Computed values

* pristine Si(100) in the p(2×2) buckled-dimer reconstruction after an uptake of 1.7 H atoms nm⁻², recoil ejection of H from the surface, T = 0 K, cell area A = 1.18 nm², E_recoil = 3.689 eV, outward and ⊥ surface, outermost H bound to 1 surface Si, single trajectory: r2SCAN molecular dynamics upward displacement of the H atom at 2.14 fs 0.53 angstrom, upward displacement of the H atom at 4.95 fs 1.05 angstrom, upward displacement of the H atom at 9.16 fs 1.56 angstrom, upward displacement of the H atom at 15.16 fs 2.06 angstrom
* H-passivated Ge(111) (one H per top-layer Ge), recoil ejection of H from the surface, T = 0 K, cell area A = 1.25 nm², E_recoil = 3.255 eV, outward and ⊥ surface, outermost H bound to 1 surface Ge, single trajectory: r2SCAN molecular dynamics upward displacement of the H atom at 2.29 fs 0.53 angstrom, upward displacement of the H atom at 5.38 fs 1.05 angstrom, upward displacement of the H atom at 10.11 fs 1.57 angstrom, upward displacement of the H atom at 15.75 fs 2.01 angstrom